Relaxed structures from a DFT study of cleavage through a sheet of Si on Cu sites in the (100) plane of Cu (Fm-3m); 3.92 Si per nm² or 1 per 4 primitive cells of the plane, neutral cell, cut between atomic planes 1.79 Å apart

They can include metastable forms, forms that only their symmetry keeps from distorting, and reference structures, such as a clean host or a free molecule. Many lattices were held, and may come from another functional. Learned potentials proposed many of the starting structures, and made any amorphous part.

A slab (31 Cu and 1 Si atoms), relaxed in r2SCAN with the first 8 atoms held:
32
Lattice="5.0534 0 0 0 5.0534 0 0 0 25" pbc="T T F"
Cu 0 0 11.61
Cu 2.527 0 11.61
Cu 0 2.527 11.61
Cu 2.527 2.527 11.61
Cu 1.263 1.263 13.397
Cu 3.79 1.263 13.397
Cu 1.263 3.79 13.397
Cu 3.79 3.79 13.397
Cu 1.265 1.265 6.292
Cu 3.788 1.265 6.292
Cu 1.265 3.789 6.292
Cu 3.788 3.789 6.292
Cu 0 0 8.023
Cu 2.527 0 8.021
Cu 0 2.527 8.021
Cu 2.527 2.527 8.022
Cu 1.264 1.264 9.82
Cu 3.789 1.264 9.82
Cu 1.264 3.789 9.82
Cu 3.789 3.789 9.82
Cu 0 0 15.187
Cu 2.527 0 15.18
Cu 0 2.527 15.18
Cu 2.527 2.527 15.189
Cu 1.261 1.261 16.983
Cu 3.793 1.261 16.983
Cu 1.261 3.793 16.983
Cu 3.793 3.793 16.983
Si 0 0 18.7
Cu 2.527 2.527 18.717
Cu 2.527 0 18.763
Cu 0 2.527 18.763

A periodic cell of the crystal with a sheet of the guest (Cu31Si), relaxed in r2SCAN with its height free:
{"group": "P4/mmm", "cell": {"a": 5.053, "c": 14.376}, "sites": [["Cu", "1a", 0, 0, 0], ["Cu", "1c", 0.5, 0.5, 0], ["Cu", "1d", 0.5, 0.5, 0.5], ["Cu", "2e", 0, 0.5, 0.5], ["Cu", "2f", 0, 0.5, 0], ["Cu", "2g", 0, 0, 0.2472], ["Cu", "2h", 0.5, 0.5, 0.2505], ["Cu", "4i", 0, 0.5, 0.2492], ["Cu", "8r", 0.2484, 0.2484, 0.3748], ["Cu", "8r", 0.2507, 0.2507, 0.1244], ["Si", "1b", 0, 0, 0.5]]}
